1. Pt2GeSi (Pm), neutral Si self-interstitial (Si_i), 32-atom cell, from the pure elements: optB88-vdW (remark: doubtful: it includes the strain energy of another functional's geometry) formation energy 4.12 eV